Computed values

Within HSE06, the tungsten-vacancy pair (W_Hf–V_O) in baddeleyite-type hafnium dioxide (charge +2, spin 1, on the O site with 3 Hf at a mean 2.08 Å, about C1 symmetry, nucleus: O with 1 W at 1.93 Å and 2 Hf at 2.12 to 2.22 Å, 1.93 Å from the atom with the most spin) is found to have a spin-up minus spin-down p occupation in the atom's PAW sphere of 0.002 electrons.
Within HSE06, the yttrium-yttrium pair (Y_Al–Y_Al) in α-aluminium oxide (R-3c, #167) (charge +2, spin 1, about C1 symmetry, nucleus: O with 3 Al at 1.89 to 2.01 Å and 1 Y at 2.52 Å, 7.33 Å from the atom with the most spin) is found to have a spin-up minus spin-down p occupation in the atom's PAW sphere of 0.511 electrons.